Fe4PtNi [P2/m] by PET-OMat-S (machine-learned potential) => V/N 12.3 Å3/atom
Nb4Co3Rh [Fmm2] by r²SCAN+rVV10 => V/N 14.3 Å3/atom
Sn4Cd5PbSe2Te8 [Amm2] by r2SCAN meta-GGA => V/N 29.6 Å3/atom
CrMoCN [P3m1] by GGA-PBEsol => V/N 9.0 Å3/atom